- Si on Ge's site in free-standing monolayer GeS (puckered): dielectric-dependent range-separated hybrid r²SCAN (remark: one charge is never the lowest in HSE06 (negative U); a charge is only barely stable; such values missed their lab check) acceptor ionization energy (0/1−) 3.01 eV, transition level ε(0/1−) measured down from the CBM 0.45 eV, CTL (0/-1) w.r.t. vacuum -3.13 eV